## reaction AlCpI* → Al(Cp)* + I* on RhAl(110)
non-spin-polarized r²SCAN+rVV10//rev-vdW-DF2 results
remark: the same calculation in rev-vdW-DF2 missed its lab check; these minima needn't be the lowest
forward barrier from the local minimum just before the transition state: 0.116 eV
reverse barrier from the local minimum just after the transition state: 1.205 eV

## the reaction B2* → 2 B* on NiSi(111)
non-spin-polarized r²SCAN+rVV10//rev-vdW-DF2 results
remark: the same calculation in rev-vdW-DF2 missed its lab check; these minima needn't be the lowest
forward barrier from the local minimum just before the transition state: 0.367 eV
reverse barrier from the local minimum just after the transition state: 0.084 eV

## elementary step SiH2OH* + * → SiHOH* + H* on Mo(110)
non-spin-polarized r²SCAN+rVV10//rev-vdW-DF2 in VASP results
remark: the same calculation in rev-vdW-DF2 missed its lab check; these minima needn't be the lowest
forward barrier from the local minimum just before the transition state: 0.088 eV
reverse barrier from the local minimum just after the transition state: 0.373 eV

## reaction CH3C* → CH3* + C* on MnP-type RhSi(011)
non-spin-polarized r²SCAN+rVV10//rev-vdW-DF2 in VASP results
remark: the same calculation in rev-vdW-DF2 missed its lab check; these minima needn't be the lowest
forward barrier from the local minimum just before the transition state: 1.818 eV
reverse barrier from the local minimum just after the transition state: 1.354 eV

## the reaction AlH2* → AlH* + H* on RuAl(100)
non-spin-polarized r²SCAN+rVV10//rev-vdW-DF2 in VASP results
remark: the same calculation in rev-vdW-DF2 missed its lab check; these minima needn't be the lowest
forward barrier from the local minimum just before the transition state: 1.076 eV
reverse barrier from the local minimum just after the transition state: 0.261 eV

## CH3C(C)NCHCHN(a) → CH3CC(a) + NCHCHN(a) at the NiAl(110) surface
non-spin-polarized r²SCAN+rVV10//rev-vdW-DF2 in VASP results
remark: the same calculation in rev-vdW-DF2 missed its lab check; these minima needn't be the lowest
forward barrier from the local minimum just before the transition state: 0.454 eV
reverse barrier from the local minimum just after the transition state: 0.857 eV

## SiCl2N(CH3)2* → SiClN(CH3)2* + Cl* step on a PtSi(011) slab
non-spin-polarized r²SCAN+rVV10//rev-vdW-DF2 in VASP results
remark: the same calculation in rev-vdW-DF2 missed its lab check; these minima needn't be the lowest
forward barrier from the local minimum just before the transition state: 0.559 eV
reverse barrier from the local minimum just after the transition state: 0.856 eV

## elementary step NH3* + * → NH2* + H* on W(110)
non-spin-polarized r²SCAN+rVV10//rev-vdW-DF2 results
remark: the same calculation in rev-vdW-DF2 missed its lab check; these minima needn't be the lowest
forward barrier from the local minimum just before the transition state: 0.853 eV
reverse barrier from the local minimum just after the transition state: 1.833 eV

## elementary step CH2OH* + * → HCHO* + H* on Cu(111)
non-spin-polarized r²SCAN+rVV10//rev-vdW-DF2 results
remark: the same calculation in rev-vdW-DF2 missed its lab check; these minima needn't be the lowest
forward barrier from the local minimum just before the transition state: 1.037 eV
reverse barrier from the local minimum just after the transition state: 1.039 eV

## reaction Mo(NH)I2* → Mo(NH)I* + I* on β-Mo2N(001)
non-spin-polarized r²SCAN+rVV10//rev-vdW-DF2 results
remark: the same calculation in rev-vdW-DF2 missed its lab check; these minima needn't be the lowest
forward barrier from the local minimum just before the transition state: 0.064 eV
reverse barrier from the local minimum just after the transition state: 0.191 eV

## the reaction CH* → C* + H* on Ru(10-11)
non-spin-polarized r²SCAN+rVV10//rev-vdW-DF2 in VASP results
remark: the same calculation in rev-vdW-DF2 missed its lab check; these minima needn't be the lowest
forward barrier from the local minimum just before the transition state: 0.878 eV
reverse barrier from the local minimum just after the transition state: 0.682 eV

## the reaction HI* + O* → OH* + I* on δ-Ni2Si(100)
non-spin-polarized r²SCAN+rVV10//rev-vdW-DF2 results
remark: the same calculation in rev-vdW-DF2 missed its lab check; these minima needn't be the lowest
forward barrier from the local minimum just before the transition state: 0.065 eV
reverse barrier from the local minimum just after the transition state: 1.028 eV

## the reaction SiClF3* → SiClF2* + F* on NbSi2(10-12)
non-spin-polarized r²SCAN+rVV10//rev-vdW-DF2 results
remark: the same calculation in rev-vdW-DF2 missed its lab check; these minima needn't be the lowest
forward barrier from the local minimum just before the transition state: 0.679 eV
reverse barrier from the local minimum just after the transition state: 0.306 eV

## reaction RhCl(CO)2* + B* → Rh(CO)2* + BCl* on the Rh(211) surface
non-spin-polarized r²SCAN+rVV10//rev-vdW-DF2 results
remark: the same calculation in rev-vdW-DF2 missed its lab check; these minima needn't be the lowest
forward barrier from the local minimum just before the transition state: 0.344 eV
reverse barrier from the local minimum just after the transition state: 0.063 eV

## reaction Ir(C2H5)(CO)3* + H* → Ir(CO)3* + C2H6* on IrAl(110)
non-spin-polarized r²SCAN+rVV10//rev-vdW-DF2 in VASP results
remark: the same calculation in rev-vdW-DF2 missed its lab check; these minima needn't be the lowest
forward barrier from the local minimum just before the transition state: 0.435 eV
reverse barrier from the local minimum just after the transition state: 1.050 eV